Simulation summary

| crystal | space group | theory | Im ε_inter at ħω = 0.5 eV | Im ε_inter at ħω = 0.75 eV | Im ε_inter at ħω = 1 eV | Im ε_inter at ħω = 1.25 eV | Im ε_inter at ħω = 1.5 eV | Im ε_inter at ħω = 2 eV |
|---|---|---|---|---|---|---|---|---|
| Pt4NiCo | P4/mmm | DFT-r2SCAN | 87 | 55 | 48 | 40 | 32 | 23 |